DFT results

## decomposition of surface-bound CHNH to surface-bound CH and NH on silicon-terminated NbSi2(10-12)
harmonic transition-state theory on r²SCAN+rVV10//rev-vdW-DF2 results
remark: the same calculation in rev-vdW-DF2 missed its lab check on barriers; the surface itself rearranges
log10 of the backward rate constant in site⁻¹ s⁻¹ at 300 °C and unit coverages: -3.9

## the reaction CH3C* → CH3* + C* on Si-terminated HfSi(210) (axes b < c < a)
harmonic transition-state theory on rev-vdW-DF2 results
remark: this method missed its lab check on barriers; the surface itself rearranges
log10 of the backward rate constant in site⁻¹ s⁻¹ at 300 °C and unit coverages: 6.1

## HI(a) → H(a) + I(a) on the Mo(110) surface predosed with oxygen to a coverage of 10.7 atoms/nm², slab area 1.12 × 10⁻¹⁴ cm² per cell
harmonic transition-state theory on RPBE//rev-vdW-DF2 results
remark: the layer rearranges into a lower form than its reference; the layer has a lower arrangement that the search missed; the saddle is mainly another motion than the bond's breaking
log10 of the backward rate constant in site⁻¹ s⁻¹ at 300 °C and unit coverages: -3.0

## reaction Ru(acac)(CO)* → Ru(acac)* + CO* on Ru(10-11), acac: acetylacetonate
harmonic transition-state theory on rev-vdW-DF2 results
remark: this method missed its lab check on barriers; close to its periodic image, so may depend on the cell's size
log10 of the backward rate constant in site⁻¹ s⁻¹ at 300 °C and unit coverages: 8.8

## *SiBrCl3 → *SiBrCl2 + *Cl on Mo3Si(110) (Si-terminated)
harmonic transition-state theory on optB88-vdW//rev-vdW-DF2 results
remark: the same calculation in rev-vdW-DF2 missed its lab check on barriers; DFT didn't follow the whole path
log10 of the backward rate constant in site⁻¹ s⁻¹ at 300 °C and unit coverages: -0.6
log10 of the probability of reaction per surface impingement from the gas at 300 °C: -1.2

## formation of SiI3* and iPr-amd* from SiI3N(C(CH3)(NCH(CH3)2))(CH(CH3)2)* on the CoSi(100) surface terminated by Co and Si atoms, iPr-amd: N,N'-diisopropylacetamidinate
harmonic transition-state theory on RPBE//rev-vdW-DF2 results
remark: only an estimate, as no saddle converged
log10 of the backward rate constant in site⁻¹ s⁻¹ at 300 °C and unit coverages: -13.5
log10 of the probability of reaction per surface impingement from the gas at 300 °C: -17.9

## reaction Al(C2H5)2(Cp)* → Al(C2H5)2* + (Cp)* on Al-terminated θ-CuAl2(001)
harmonic transition-state theory on RPBE//rev-vdW-DF2 results
log10 of the backward rate constant in site⁻¹ s⁻¹ at 300 °C and unit coverages: 3.7
log10 of the probability of reaction per surface impingement from the gas at 300 °C: -12.8

## surface reaction Al(C2H5)3Cl* + Ti(CH3)Cl2* → Al(C2H5)2Cl* + Ti(C2H5)(CH3)Cl2* on the Al-terminated γ-TiAl(110) surface
harmonic transition-state theory on r²SCAN+rVV10//rev-vdW-DF2 results
remark: the same calculation in rev-vdW-DF2 missed its lab check on barriers; the slab's lower magnetic state isn't used
log10 of the backward rate constant in site⁻¹ s⁻¹ at 300 °C and unit coverages: 2.0

## surface reaction MoO2(NH)Cl2(ads) → MoO2(NH)Cl(ads) + Cl(ads) on the Mo/N-terminated (001) plane of β-Mo2N
harmonic transition-state theory on r²SCAN+rVV10//rev-vdW-DF2 results
remark: the same calculation in rev-vdW-DF2 missed its lab check on barriers; the program warned about an electronic state
log10 of the backward rate constant in site⁻¹ s⁻¹ at 300 °C and unit coverages: 1.2

## reaction Si3H8* → SiH3SiH2* + SiH3* on Si-terminated C54-TiSi2(111) precovered with 10.3 Cl per nm², slab area 1.36 × 10⁻¹⁴ cm² per cell
harmonic transition-state theory on RPBE//rev-vdW-DF2 results
remark: the surface itself rearranges; the layer rearranges into a higher form than its reference, and a lower one may exist; the layer rearranges into a lower form than its reference; the layer has a lower arrangement that the search missed; the saddle has no imaginary mode on a rigid slab; counts from the reactant's rearranged layer; the top may be too high, as its layer is in a higher form than the reactant's; may include a further rebuilding of the surface
log10 of the backward rate constant in site⁻¹ s⁻¹ at 300 °C and unit coverages: -4.1

## decomposition of adsorbed IrF to Ir and F adatoms on Ir(111) precovered with 16.5 × 10¹⁴ Si atoms/cm², slab area 1.03 × 10⁻¹⁴ cm² per cell
harmonic transition-state theory on RPBE//rev-vdW-DF2 results
remark: the surface itself rearranges; the layer has a lower arrangement that the search missed; the barrier may be far too high, as the path may not begin at the reactant's lowest pose; counts from the reactant's rearranged layer; the top may be too high, as its layer is in a higher form than the reactant's; the layer is metastable
log10 of the backward rate constant in site⁻¹ s⁻¹ at 300 °C and unit coverages: -3.5

## SiI3N(CH3)2(ads) → SiI2N(CH3)2(ads) + I(ads) on Si-terminated tetragonal MoSi2(112)
harmonic transition-state theory on RPBE//rev-vdW-DF2 results
log10 of the backward rate constant in site⁻¹ s⁻¹ at 300 °C and unit coverages: -3.7
log10 of the probability of reaction per surface impingement from the gas at 300 °C: -13.6

## the reaction Al(CH3)2Cl2* + RuCl3* → Ru(CH3)Cl3* + Al(CH3)Cl2* on Al-terminated RuAl(100)
harmonic transition-state theory on optB88-vdW//rev-vdW-DF2 results
remark: the same calculation in rev-vdW-DF2 missed its lab check on barriers; the barrier may be far too high, as the path may not begin at the reactant's lowest pose; only an estimate, as no saddle converged
log10 of the backward rate constant in site⁻¹ s⁻¹ at 300 °C and unit coverages: -0.1

## W(CH3NCH2)(a) → W(a) + CH3NCH2(a) on the (112) face of tetragonal WSi2 terminated by Si
harmonic transition-state theory on r²SCAN+rVV10//rev-vdW-DF2 results
remark: the same calculation in rev-vdW-DF2 missed its lab check on barriers; the surface itself rearranges; an earlier saddle may be higher
log10 of the backward rate constant in site⁻¹ s⁻¹ at 300 °C and unit coverages: 8.8

## dissociation step *CCCC → *CCC + *C on the (111) facet of NiSi terminated by both Ni and Si
harmonic transition-state theory on optB88-vdW//rev-vdW-DF2 results
remark: the same calculation in rev-vdW-DF2 missed its lab check on barriers; the surface itself rearranges; the saddle has no imaginary mode on a rigid slab; the barrier may be too low, as DFT didn't follow the whole path; the barrier may be far too high, as the path may not begin at the reactant's lowest pose
log10 of the backward rate constant in site⁻¹ s⁻¹ at 300 °C and unit coverages: -1.6

## the reaction Co(Cp)* + H* → Co* + CpH* on Al/Co-terminated CoAl(110)
harmonic transition-state theory on RPBE//rev-vdW-DF2 results
remark: may include the slab's own magnetism; the program warned about an electronic state; the saddle is only one stage's, and another may be higher; the barrier may be too low, as DFT didn't follow the whole path; DFT didn't follow the whole path
log10 of the backward rate constant in site⁻¹ s⁻¹ at 300 °C and unit coverages: 5.0